Computed values

r²SCAN gives a neutral H interstitial in Rb2AgCuBr4Cl2 [I4/mmm] (40-atom cell, from the pure elements) (remark: doubtful) a formation energy of 0.24 eV.
HSE06 gives a neutral Mn-on-Sn antisite (8-fold site) in Mn2Pd7Sn3 [I4/mmm] (24-atom cell, from the pure elements) (remark: doubtful: it includes the strain energy of another functional's geometry) a formation energy of 0.45 eV.
r²SCAN gives a V(In)⁰ center in famatinite-type InGa3P4 (supercell size: 32 atoms, reference: pure elements) a formation energy of 4.46 eV.
HSE06 predicts that a Sn(S)⁰ center (site 2 of 3) in lithium tin sulfide (Li2SnS3) [C2/c, #15] (supercell size: 24 atoms, reference: pure elements) (remark: doubtful: it includes the strain energy of another functional's geometry) has a formation energy of 2.26 eV.